First-principles data

[r²SCAN+rVV10] Si(100)(2×1) with 0.5 ML OH and 0.5 ML H paired on each dimer, with OH confined to one side of the row, N atom (in C4H12NSi; bonded to 2 C and Si; accepting an H bond from O) of the adsorbed product of the step O-H* + SiH2(NEt2)2 → O-SiH2(NEt2)* + HNEt2, θ = 0.85 nm⁻² (remark: the surface is metastable, as it has a lower form; the product may have lower forms): bond length N-C = 1.48 Å, bond length N-Si = 1.75 Å, hydrogen-bond length from H to its acceptor (accepted from O) = 1.73 Å, height above the adsorbate-free surface's top heavy atom = 1.8 Å
[r²SCAN+rVV10] hydroxylated monoclinic ZrO2(-111), with 4.5 bridging OH per nm², N atom (in C4H13N2Si; bonded to 2 C and Si) of the adsorbed product of the step O-H* + SiH(NMe2)3 → O-SiH(NMe2)2* + HNMe2, coverage 0.75 per nm² (remark: the product may have lower forms): bond length N-C = 1.45 Å, bond length N-Si = 1.71 Å, height above the adsorbate-free surface's top heavy atom = 2.6 Å
[r²SCAN+rVV10] structurally distorted (100)-oriented cubic TaN with a bare surface, N atom (in C2H6N; bonded to 2 C, and to Ta of the surface) of reacted Sn(NMe2)4 (split into C6H18N3Sn (on Ta) and C2H6N (on Ta)), θ = 0.65 nm⁻² (remark: the thin slab distorts; the surface is metastable, as it has a lower form; other products may be lower): bond length N-C = 1.45 Å, bond length N-Ta (to the surface) = 2.03 Å, height above the adsorbate-free surface's top heavy atom = 1.6 Å
[r²SCAN+rVV10] pristine p(2×2)-reconstructed Ge(100) with buckled dimers, N atom (bonded to 2 C and Si) of intact adsorbed SiH3(NiPr2), θ = 0.78 nm⁻²: bond length N-C = 1.48 Å, bond length N-Si = 1.69 Å, height above the adsorbate-free surface's top heavy atom = 3.1 Å
[r²SCAN+rVV10] hydroxylated anatase TiO₂(001) surface (4.7 terminal OH/nm²), N atom (in C4H13N2Si; bonded to 2 C and Si) of the adsorbed product of the step O-H* + SiH(NMe2)3 → O-SiH(NMe2)2* + HNMe2, θ = 0.78 nm⁻² (remark: the real surface's full reconstruction is left out; the product may have lower forms): bond length N-C = 1.45 Å, bond length N-Si = 1.70 Å, height above the adsorbate-free surface's top heavy atom = 2.7 Å
[r²SCAN+rVV10] Co(0001) (clean surface), N atom (in CH3N; bonded to C, and to 3 Co of the surface) of the adsorbed product of the step NMe2* → NMe* + CH3* (earlier: NMe2 is adsorbed alone), θ = 1.19 nm⁻² (remark: the product may have lower forms): bond length N-C = 1.45 Å, shortest bond length N-Co (to the surface) = 1.87 Å, longest bond length N-Co (to the surface) = 1.89 Å, height above the adsorbate-free surface's top heavy atom = 1.3 Å
[r²SCAN+rVV10] clean C54 TiSi₂(001) surface, N atom (in C6H18N3Ti; bonded to 2 C and Ti) of reacted TiCp(NMe2)3 (split into C6H18N3Ti (on Si and Ti) and C5H5 (on Ti)), θ = 0.64 nm⁻² (remark: the thin slab distorts; the surface is metastable, as it has a lower form; other products may be lower): bond length N-C = 1.45 Å, bond length N-Ti = 1.98 Å, height above the adsorbate-free surface's top heavy atom = 4.1 Å